DFT results

HfZrTaS₆, 2D sheet, biaxial in-plane strain ε = +1.2% by AM05 (remark: doubtful) => work function Φ 5.29 eV
TaMoS2Se2, sheet, +4% uniaxial strain along a shortest lattice vector by DFT (LDA) (remark: doubtful) => work function Φ 6.10 eV